DFT results

[PET-OMat-S (machine-learned potential)] ordered Hf0.5Ti0.5Si2 in Amm2, (001) biaxial strain, ε = -1.5%: total energy per atom referenced to zero strain = 6.475 meV atom⁻¹, average in-plane normal stress (+ tensile, − compressive) = -4.609 GPa
[PBE+D3(BJ)] ordered MoSe0.5Te1.5 in P3m1, (0001) biaxial strain, ε = -1.5%: perpendicular strain ε⊥ along the (0001) normal = 0.691 %